First-principles data

## ordered Sn0.4Ge0.6Te (space group R3m, no. 160), (10-17) surface plane
r2SCAN+rVV10 results
surface formation energy: 0.40 J m-2

## monoclinic sodium antimony disulfide (space group C2/c, no. 15), (010) surface plane
r2SCAN meta-GGA results
surface formation energy: 0.22 J m-2

## NiNa2F4 (space group Pbam, no. 55)
HSE06 hybrid DFT results
calculated band-gap energy: 6.24 eV

## CdPdMg4Ca (space group Cmcm, no. 63)
r2SCAN meta-GGA results
G: 20.2 GPa
Young's modulus E: 53 GPa